Formula  Symmetry  Case  Method  Remark  Result
In  #194  starting from the P63/mmc structure  HSE06  doubtful: the k-mesh, or the interpolation on it, may be too coarse  near-Fermi-level density of states (DOS, window half-width ≈ 0.2 eV) 0.388 states/eV per atom
Pb₅SnS₄Se₂  #164  under biaxial strain of +2.4% in the (11-20) plane, other dimensions fixed  r2SCAN+rVV10  -  computed VBM–CBM gap 0.41 eV
ordered PdGe₀.₅Si₀.₅  #99  -  mBEEF  -  V/N 14.6 A^3/atom
In2Si  I4/mcm  -  HSE06  -  V/N 23.0 A^3/atom
NaZnAsO₄  #82  -  PBEsol  -  incompressibility 35 GPa
RuCoNiAl₃  #99  (001) plane strained biaxially by -2%  PET-OMat-S (machine-learned potential)  -  V/N 12.2 A^3/atom
Mg₂PtZn  #194  -  r2SCAN-L  -  near-Fermi-level density of states (DOS, window half-width ≈ 0.2 eV) 0.440 states/eV per atom
ScGa₂N₃  #44  -  PBEsol  -  V/N 12.3 A^3/atom